Within PBEsol, Zr4AlN2 (zirconium aluminum nitride) [P63/mmc] is found to have a volume per atom of 16.1 Å^3/atom.